Computed values

Q: What does RPBE//r²SCAN+rVV10 give for the reaction TiCl4 → TiCl3* + Cl* (dissociative adsorption) on (2×1) oxygen-covered W(110) surface at half-monolayer coverage in threefold sites (lateral cell area of 1.13 nm²) (remark: not checked against measurements)?
A: The adsorption energy before reaction, E(adsorbed) − E(separated) is 0.34 eV and the reaction energy from separated reactants to product is -0.13 eV.

Q: What does RPBE on r²SCAN geometries give for Mg diffusing interstitially in orthorhombic MoN (Pnma) (b < c < a) (remark: not checked against measurements; the perfect host can distort, which makes this less sure)?
A: The energy barrier for migration parallel to [010] is 2.08 eV, the 3D migration barrier is 2.58 eV and the formation energy of the highest transition state for Mg migration, referenced to bulk Mg is 8.77 eV.

Q: What does HSE06 give for a Ge dangling bond (backed by two Si and one Ge) with N in place of the Ge near the interface of SiO2 on relaxed Si0.75Ge0.25(001) (in the Si$_{0.75}$Ge$_{0.25}$, 0.9 Å away from interface 1) (remark: one site in one model)?
A: The net spin magnetic moment in charge state 0 is 0.00 μ_B, the length of the shortest bond formed by the N atom, with Si, charge state 0 is 1.767 Å and the IAO charge of the N atom, charge state 0 is -0.97 e.

Task: estimate the rev-vdW-DF2 result for surface-bound atomic boron on ruthenium (10$\bar{1}$1) (most favorable site, 1.5 B atoms nm⁻²).
Answer: ν$_{min}$(B) (lowest of 3 modes, fixed host) 389 cm^-1, middle of the three vibrational frequencies of B (host atoms fixed) 564 cm^-1 and wavenumber ν̃ of the highest of three localised boron vibrations in a static lattice 568 cm^-1

Task: estimate the r2SCAN result for an O atom (bonded to 1 In, 1 Ga and 2 Zn; 2.81 Å from the defect) at an O vacancy holding one H (charge +1; as H on metal; the missing O was bonded to 2 In and 1 Ga; nearest metals Ga at 1.9 Å, In at 2.3 Å, In at 2.3 Å, Zn at 3.0 Å and In at 3.7 Å) in amorphous In-Ga-Zn oxide (In:Ga:Zn = 1:2:1) (remark: such values missed their lab check; a learned potential made the glass).
Answer: ¹⁷O quadrupolar coupling constant C_Q 3.96 MHz and asymmetry η$_Q$ of the quadrupole coupling tensor 0.79

Q: What does r²SCAN+rVV10 give for a parallel bilayer of MgCl2 on ZrS2 with its upper layer shifted 5/6 of the cell's long diagonal from AbC CaB stacking (heterostructure strained to a common lattice, labels start at the bottom plane, capital letters mark anions, AbC AbC stacking sits at 1/3) (remark: not checked against measurements)?
A: The interlayer sliding energy measured from the AbC AbC registry is 37.08 meV per unit cell, the d$_{int}$ (distance between the layers' facing atomic planes) is 3.437 Å and the ΔV (top vacuum − bottom vacuum) is 85.0 mV.

Q: What does transition-state theory with Eckart tunneling on r²SCAN-D4//ωB97X-D3(BJ) give for the gas-phase ligand exchange Si(CH3)3(N(CH3)2) + SiCl(CH3)3 → SiCl(CH3)2(N(CH3)2) + Si(CH3)4 (remark: not checked against measurements)?
A: The log10(k$_∞$/cm³ molecule⁻¹ s⁻¹) at 100 °C is -45.4, the log10(k$_∞$/cm³ molecule⁻¹ s⁻¹) at 200 °C is -39.1, the log10(k$_∞$/cm³ molecule⁻¹ s⁻¹) at 300 °C is -35.0 and the log10(k$_∞$/cm³ molecule⁻¹ s⁻¹) at 400 °C is -32.2.

Task: estimate the RPBE on rescaled r²SCAN geometries result for S trapped at a vacancy of N in cubic WN (Pm$\bar{3}$m) (S neighbouring 4 W and 8 N, vacancy creation included, S from H$_2$S precursor giving off H$_2$, N removed to its elemental phase) (remark: not checked against measurements).
Answer: E$_{sol}$ (no ZPE) 2.49 eV and impurity solution energy after r2SCAN zero-point correction 2.43 eV

Task: estimate the r²SCAN+rVV10//rev-vdW-DF2 result for CH$_3$N(CH$_3$)CH$_2$CH(ads) → CH$_3$N(CH$_3$)CHCH(ads) + H(ads) on Al-terminated NiAl(100) (remark: not checked against measurements).
Answer: reaction energy for separately adsorbed reactants and products -0.38 eV

Q: What does HSE06 give for Mg substituting for In adjacent to Sn substituting for In (MgIn–SnIn) in bixbyite In$_2$O$_3$ (Ia$\bar{3}$) (charge +1, spin 1/2, on the In site with 6 O at a mean 2.18 Å and the In site with 6 O at a mean 2.19 Å, about C1 symmetry, nucleus: In with 5 O at 2.09 to 2.19 Å, 2.6 Å from the atom with the most spin)?
A: The quadrupolar coupling constant C$_Q$ of ¹¹⁵In is -123 MHz, the asymmetry of the EFG tensor is 0.48, the site spin magnetisation (Voronoi-cell integration) is -0.004 electrons, the local s-channel spin population (PAW-sphere projection) is -0.007 electrons, the p contribution to the site's PAW-sphere spin magnetisation is -0.006 electrons and the integrated d spin density inside the atomic PAW sphere is 0.006 electrons.

Task: estimate the HSE06 on r²SCAN geometries result for an O atom (bonded to 3 In and 1 Zn; 3.14 Å from the defect) at interstitial H (charge +1; as a hydroxyl; nearest metals Zn at 2.4 Å, In at 2.6 Å, In at 2.8 Å, In at 2.8 Å and In at 3.4 Å) in a-InZnO (In:Zn = 2:1) (remark: such values missed their lab check; a learned potential made the glass; includes a lasting rearrangement of the glass; the sign means little, as η is near 1).
Answer: ¹⁷O quadrupolar coupling constant C_Q 3.54 MHz

Q: What does r2SCAN give for an O atom (bonded to 3 Ga at 1.86 to 1.92 Å) in a-GaZnO (Ga:Zn = 5:1) (undefected host, quenched structure no. 7) (remark: such values missed their lab check; a learned potential made the glass)?
A: The ¹⁷O quadrupolar coupling constant C_Q is 5.08 MHz and the asymmetry η$_Q$ of the quadrupole coupling tensor is 0.65.